First-principles data

We ran HISS on a substitutional silicon defect (Si_C) near the SiO2-on-SiC interface (4H polytype, (1-100) plane) (in 4H-SiC, 2.1 Å from interface 2, site coordinated by 4 Si) (remark: one site in one model; includes a wider rearrangement of the stack; its depth differs with its charge; the same calculation in HSE06 missed its lab check) and found that its spacing of the (q/q−1) and (q+1/q) charge transition levels, U_eff = ε(q/q−1) − ε(q+1/q), at q = +2 is 1.24 eV and its spacing of the (q/q−1) and (q+1/q) charge transition levels, U_eff = ε(q/q−1) − ε(q+1/q), at q = +1 is -0.88 eV.
We ran HISS on an N vacancy near the interface of SiO2 on Si3N4 (model 2) (d = 4.9 Å from interface 2 into a-Si3N4, local coordination 3 × Si) (remark: one site in one model; the carrier is trapped on other atoms nearby; its rebonding leaves an atom further out short of a bond; the same calculation in HSE06 missed its lab check) and found that its spacing of the (q/q−1) and (q+1/q) charge transition levels, U_eff = ε(q/q−1) − ε(q+1/q), at q = +2 is -0.80 eV.
We ran HISS on O-vacancy defect near the interface of an amorphous Y2O3 film on amorphous SiO2 (d = 1.3 Å from interface 1 into a-Y2O3, local coordination 4 × Y) (remark: one site in one model; not converged with the cell's size; a lower structure may be missing; the same calculation in HSE06 missed its lab check) and found that its spacing of the (q/q−1) and (q+1/q) charge transition levels, U_eff = ε(q/q−1) − ε(q+1/q), at q = +1 is 0.54 eV.
We ran HSE on H interstitial near the Al2O3–Si(001) interface (0.8 Å into the Si from interface 1, the upper (001) face of Si against Al2O3, bonded to 1 O at charge +1, bonded to 1 Si at charge -1) (remark: one site in one model; its rebonding leaves an atom further out short of a bond; its depth differs with its charge; this method missed its lab check) and found that its spacing of the (q/q−1) and (q+1/q) charge transition levels, U_eff = ε(q/q−1) − ε(q+1/q), at q = 0 is -0.94 eV.
We ran HSE on N-vacancy defect near the interface of an amorphous Al2O3 film on amorphous Si3N4 (d = 4.1 Å from interface 2 into a-Si3N4, local coordination 2 × Si) (remark: one site in one model; this method missed its lab check) and found that its spacing of the (q/q−1) and (q+1/q) charge transition levels, U_eff = ε(q/q−1) − ε(q+1/q), at q = 0 is 0.05 eV.
When the W_Hf defect near the amorphous HfO2/1L WSe2 interface (d = 3.4 Å from interface 1 into a-HfO2, local coordination 6 × O) is calculated with HSE06+D3(BJ) (remark: one site in one model; this method missed its lab check), the spacing of the (q/q−1) and (q+1/q) charge transition levels, U_eff = ε(q/q−1) − ε(q+1/q), at q = +1 is 0.67 eV, the spacing of the (q/q−1) and (q+1/q) charge transition levels, U_eff = ε(q/q−1) − ε(q+1/q), at q = 0 is 0.79 eV and the spacing of the (q/q−1) and (q+1/q) charge transition levels, U_eff = ε(q/q−1) − ε(q+1/q), at q = -1 is 0.56 eV.
We ran HSE on an O vacancy near the interface of monoclinic ZrO2(001) on amorphous SiO2 (0.6 Å deep in the a-SiO2 layer measured from interface 2, bonded to 1 Si and 1 Zr) (remark: one site in one model; not converged with the cell's size; this method missed its lab check) and found that its spacing of the (q/q−1) and (q+1/q) charge transition levels, U_eff = ε(q/q−1) − ε(q+1/q), at q = +1 is -0.99 eV.
We ran HISS on the N_O substitutional defect near the SiO2/GaN interface, polar-face model (Ga-face (0001) GaN/a-SiO2 interface 1, site 1.3 Å into the SiO2, bonded to 1 Ga + 1 Si) (remark: one site in one model; the same calculation in HSE06 missed its lab check) and found that its spacing of the (q/q−1) and (q+1/q) charge transition levels, U_eff = ε(q/q−1) − ε(q+1/q), at q = 0 is 1.26 eV.
We ran HISS on V_Ge near the Al2O3/Ge(001) interface (in Ge, 3.3 Å from interface 1 (upper Ge(001) face in contact with Al2O3), site coordinated by 4 Ge) (remark: one site in one model; the defect moves or rebonds away from this site; its rebonding leaves an atom further out short of a bond; not converged with the cell's size; a charge may be bound only by the small cell; the same calculation in HSE06 missed its lab check) and found that its spacing of the (q/q−1) and (q+1/q) charge transition levels, U_eff = ε(q/q−1) − ε(q+1/q), at q = -2 is 0.10 eV.
When a single O vacancy near where Al2O3 meets the As-terminated (001) face of GaAs (depth 1.8 Å into a-Al2O3 above interface 1, the upper GaAs(001) face with As termination, bonded to 3 Al) is calculated with TASK (remark: one site in one model; the same calculation in HSE06 missed its lab check), the spacing of the (q/q−1) and (q+1/q) charge transition levels, U_eff = ε(q/q−1) − ε(q+1/q), at q = -1 is 0.01 eV.
We ran HSE06 (relaxed in HSE06) on interstitial O in amorphous In-Ga-Zn-O with an In:Ga:Zn atomic ratio of 3:1:1 (site hosting a peroxo group at defect charge 0, one O having In neighbors at 2.23 and 2.26 Å, its partner In at 2.08 Å and Ga at 2.14 Å) (remark: a learned potential made the glass; not checked against measurements, and a related check on crystals missed; one site in one model; includes a lasting rearrangement of the glass) and found that its effective electron–electron correlation energy U is -1.13 eV.
When interstitial H near the interface of amorphous Al2O3 on SnO(001) (4.9 Å inside a-Al2O3 from interface 2, coordinated by 1 O (q = +1) or 2 Al (q = -1)) is calculated with r²SCAN+rVV10 (remark: one site in one model; its depth differs with its charge; the same calculation in HSE06 missed its lab check), the spacing of the (q/q−1) and (q+1/q) charge transition levels, U_eff = ε(q/q−1) − ε(q+1/q), at q = 0 is -2.41 eV.
We ran TASK on N_O near the a-HfO2/a-InGaZn4O7 interface (distance to interface 2 = 6.5 Å, in a-InGaZn4O7, nearest neighbors 1 × Ga, 1 × In, 2 × Zn) (remark: one site in one model; includes a wider rearrangement of the stack; not converged with the cell's size; the same calculation in HSE06 missed its lab check) and found that its spacing of the (q/q−1) and (q+1/q) charge transition levels, U_eff = ε(q/q−1) − ε(q+1/q), at q = +1 is -1.32 eV and its spacing of the (q/q−1) and (q+1/q) charge transition levels, U_eff = ε(q/q−1) − ε(q+1/q), at q = 0 is 0.74 eV.
When interstitial H near the interface of pseudomorphic Ge on Si(001) (4.1 Å from interface 1 into the Si, q = +1: bonded to 2 Si, q = -1: bonded to 1 Si) is calculated with r²SCAN (remark: one site in one model; its depth differs with its charge; the same calculation in HSE06 missed its lab check), the spacing of the (q/q−1) and (q+1/q) charge transition levels, U_eff = ε(q/q−1) − ε(q+1/q), at q = 0 is -0.15 eV.
We ran TASK on an Al vacancy near the interface of a SiO2 layer on the polar faces of Al0.25Ga0.75N (distance into Al0.25Ga0.75N from interface 1 of 5.9 Å, interface 1 being the metal-polar (0001) face of Al0.25Ga0.75N against SiO2, neighbours 4 N) (remark: one site in one model; the defect moves or rebonds away from this site; not converged with the cell's size; an unsure charge correction; a broken-symmetry spin state; the same calculation in HSE06 missed its lab check) and found that its spacing of the (q/q−1) and (q+1/q) charge transition levels, U_eff = ε(q/q−1) − ε(q+1/q), at q = +2 is -0.56 eV.
When interstitial H near the interface of SiO2 on relaxed Si0.25Ge0.75(001) (site 8.6 Å into the Si0.25Ge0.75 layer from interface 1, +1 charge state bonded to 1 Ge + 1 Si, -1 charge state bonded to 1 Si) is calculated with HSE (remark: one site in one model; this method missed its lab check), the spacing of the (q/q−1) and (q+1/q) charge transition levels, U_eff = ε(q/q−1) − ε(q+1/q), at q = 0 is -0.49 eV.